| Crystal | Space group | System | Method | Remark | γ_surf [J/m2] |
|---|---|---|---|---|---|
| Ta₂NbW₃Mo₆(001) surface | Immm, orthorhombic | d_slab = 20.1 Å | r²SCAN+SOC | doubtful: it includes the strain energy of another functional's geometry | 3.17 |
| Au₄Cu₅Zn(010) surface | C2/m, monoclinic | d_slab = 7.7 Å | PET-OMAD-S (machine-learned potential) | - | 1.44 |
| Ga₂AlPAs₂(010) surface | Imm2, orthorhombic | d_slab = 11.9 Å | HSE06 | - | 0.66 |
| CdS (cadmium monosulfide) | R3m, rhombohedral | (11-20)-oriented surface, d_slab = 8.2 Å | PET-OMat-S (machine-learned potential) | - | 0.32 |